DFT results

We ran DFT-PBEsol on the band of the Hf-O stretch of OH bonded to Hf (mixed with the motion of the slab's own bonds; Hf-O stretch of O bonded to Hf and Si; 2 modes per cell) at the reacting site after the step O-HfI3* + H2O → O-HfI2(OH)* + HI (earlier: HfI4 binds at O-H and loses I as HI) on low-cristobalite SiO2(101) (single-silanol coverage: 4.9 nm⁻²) (lateral cell size 1.6 nm²) (remark: such values missed their lab check in r2SCAN+rVV10; the product may have lower forms; less sure, as it couples to atoms that were held) and found that its harmonic vibrational frequency (intensity-weighted average) is 577 cm^-1.

We ran hybrid DFT (HSE06) on near-interface C_Si in SiO2/4H-SiC (polar faces) (2.3 Å deep in a-SiO2 on C-face 4H-SiC (000-1), interface 2, 4 O neighbours) (remark: one site in one model; a metastable level; includes a wider rearrangement of the stack; involves a charge that breaks a bond of the interface's own; not converged with the cell's size; this method missed its lab check) and found that its E_t − E_v (-1/-2), a-SiO2 is 4.75 eV and its CTL (-1/-2) depth below the a-SiO2 CBM is 2.72 eV.

When substitutional Zn on an Hf site near the amorphous HfO2/amorphous In3GaZn2O8 interface (within a-HfO2, 1.7 Å beyond interface 2, first shell of 6 O) is calculated with HISS (remark: one site in one model; involves a charge at which the stack's own anions bond to each other; not converged with the cell's size; the same calculation in HSE06 missed its lab check), the effective U for charge state +1 is -1.05 eV and the effective U for charge state -1 is -0.70 eV.

We ran DFT (r2SCAN) on lithium in place of an titanium atom in amorphous Ru50Ti50 (avg. over sites) (remark: this method missed its lab check; a learned potential made the glass; only 1 site gave a value; sites were chosen for an easy hop of the host's atom) and found that its relative activation energy for vacancy hopping vs Ti (barrier difference less binding) is -0.35 eV.

We ran transition-state theory on r²SCAN+rVV10 on a single W adatom on the Cu(111) surface alloy with 25 at.% Al in the outermost layer (remark: not checked against measurements; functionals disagree on its spin; the added element's arrangement is assumed) and found that its single-path hopping rate in the most favourable direction at 25 °C is 2e+08 s⁻¹, its single-path hopping rate in the most favourable direction at 100 °C is 1.1e+09 s⁻¹, its single-path hopping rate in the most favourable direction at 250 °C is 8.5e+09 s⁻¹ and its single-path hopping rate in the most favourable direction at 400 °C is 2.6e+10 s⁻¹.

We ran RPBE on hexagonal cobalt metal [No. 194] (under uniaxial strain perpendicular to (0001), in-plane lattice parameters fixed) (remark: past the first instability in PBEsol) and found that its true tensile stress σ at ε = 30% is 31.9 GPa.

When the reaction IrCl(CO)3* + Si* → Ir(CO)3* + SiCl* on Si-terminated IrSi(011) (axes b < a < c) precovered with 7.6 Si per nm² (simulation cell of 1.57 nm² in the surface plane) is calculated with optB88-vdW//rev-vdW-DF2 (remark: the same calculation in rev-vdW-DF2 missed its lab check on clean surfaces' barriers; an adsorbed state may be short-lived; it may split as it lands; the path may rise further; only an estimate, as no saddle converged), the barrier height from the separately adsorbed reactants is 0.86 eV.

When a Sc–F defect pair (Sc_Hf–F_O) in hafnium zirconate [No. 7] (polar orthorhombic phase, Hf and Zr in alternate (001) planes, charge -1, spin 1/2, on the O site with 2 Hf and 1 Zr at a mean 2.11 Å, about C1 symmetry, nucleus: F with 1 Sc at 2.13 Å, 1 Hf at 2.24 Å and 1 Zr at 2.34 Å, part of the defect, 2.34 Å from the atom with the most spin) is calculated with r²SCAN on HSE06 geometries, the net spin within the atom's Voronoi cell is 0.010 electrons.

We ran r²SCAN+rVV10 on the etch step (*N)SiF3 + HCl(g) → *NH + SiClF3(g) (HCl breaking the last Si-N back bond; once the site has reacted with 2 HF) on a-Si3N4 with 4.3 NH2/nm² and 4.3 NH/nm² (reaction site: Si, initial bonds to F: 1.57, 1.58 and 1.59 Å, to N: 1.68 Å, bond broken: 1.68 Å, cell area: 1.16 nm²) (remark: one patch of a glass that a learned potential made; one site of one small amorphous model; the reference surface relaxed to a lower form; the surface is metastable, as it has a lower form) and found that its computed gap between the highest occupied and lowest unoccupied levels of the thin slab before reaction, including surface states is 4.15 eV.

We ran r²SCAN on HSE06 geometries on a Mg-vacancy complex (V_C–Mg_C) in diamond (carbon) (charge -1, spin 3/2, about C2h symmetry, nucleus: C with 4 C at 1.53 to 1.55 Å, 2.41 Å from the atom with the most spin, mean of 4 alike, the lower in isotropic coupling's size of 2 such) (remark: the ground state is unsure) and found that its net spin within the atom's Voronoi cell is 0.027 electrons.

When Pt-site Mo impurity at the 60° dislocation (b = 1/2⟨110⟩) in cubic platinum [No. 225] (1/2⟨110⟩(111) slip system, dislocation line along ⟨110⟩, one defect every 8.3 Å along the dislocation) is calculated with DFT-PBEsol (remark: the same calculation in r2SCAN missed its lab check in other metals; only the best place tried, as it's hardly bound or is repelled), the binding energy to the dislocation (positive = attractive) is -0.02 eV.

When the MoSi2(110) surface step MoOI2(a) → MoI2(a) + O(a) (tetragonal phase, Mo/Si-terminated) is calculated with RPBE//rev-vdW-DF2, the transition-state energy relative to the adsorbed reactant is 0.93 eV.

We ran DFT (r2SCAN) on an O atom (bonded to 2 Ga and 1 Zn; 3.23 Å from the defect) at an O vacancy holding one H (charge -1; as H on metal; the missing O was bonded to 2 Ga and 1 Zn; nearest metals Ga at 1.9 Å, Zn at 2.1 Å, Ga at 2.6 Å, Zn at 3.0 Å and Zn at 3.1 Å) in amorphous gallium zinc oxide with an atomic Ga:Zn ratio of 1:1 (remark: not checked against measurements; a learned potential made the glass; metals trap two of the electrons; without the cell's charged background, about 0.2 eV higher per unit of positive charge; with the core hole its sign may differ) and found that its O 1s BE shift (initial state only) vs. mean O BE of the defect-free film is 0.12 eV and its initial-state O 1s core-level shift (CLS) from the same atom's binding energy in the pristine structure is -0.09 eV.

We ran DFT (r2SCAN) on Co replacing Ru at the coincidence interface of RuAl(110) with O-terminated α-quartz SiO2(0001) (solute coverage 1 atom per 1.26 nm², 10:6 coincidence cell, 0° rotation, SiO2 strained 1.1% and -1%) (remark: not checked against measurements; an idealized interface, with no sites tried inside the SiO2; the partner has distorted; the host has moments that may be an artifact; the interface was relaxed in a higher electronic state) and found that its lowest segregation energy, referenced to a substitutional site in bulk RuAl (negative values favour segregation) is -1.05 eV.

When the aqueous equilibrium [Fe(C3H4N2)2(H2O)4]³⁺ ⇌ [Fe(C3H4N2)2(OH)(H2O)3]²⁺ + H⁺ (ligand, in any protonation state: imidazole) is calculated with ωB97M-V/SMD//B3LYP-D4 with no outer waters and a literature proton hydration energy (remark: this method missed its lab check; the method's mean absolute error on like measurements is 4.1 log units), the negative base-10 logarithm of the acid dissociation constant at 25 °C is -5.2 and the ΔG° of reaction at 25 °C is -29.9 kJ/mol.

When a Na–Ga defect pair (Na_Mg–Ga_Mg) in magnesium monoxide (charge -1, spin 1/2, about C2v symmetry, nucleus: Na with 6 O at 2.21 to 2.23 Å, part of the defect, 2.89 Å from the atom with the most spin) is calculated with DD-PBE0 on HSE06 geometries (remark: this charge is never the stable one; the isotropic part lacks core polarization), the ²³Na Fermi contact term is 2.05 MHz and the b(²³Na) [A∥ = a + 2b] is 0.41 MHz.